compound; case; functional; remark; Fermi contact term for ⁶⁹Ga [MHz]; anisotropic part (A∥ − a_iso)/2 of the ⁶⁹Ga hyperfine interaction [MHz]
wurtzite gallium(III) nitride; (Mn_{Ga}–Beᵢ) defect complex, charge +1, spin 5/2, about Cs symmetry, nucleus: Ga with 4 N at 1.91 to 1.97 Å, 3.21 Å from the atom with the most spin; hybrid DFT (HSE06); the isotropic part lacks core polarization; 12.7; 0.92